[MACE-MPA-0 (machine-learned potential)] HfGeSi2N4O2 (space group P1): K0 = 86 GPa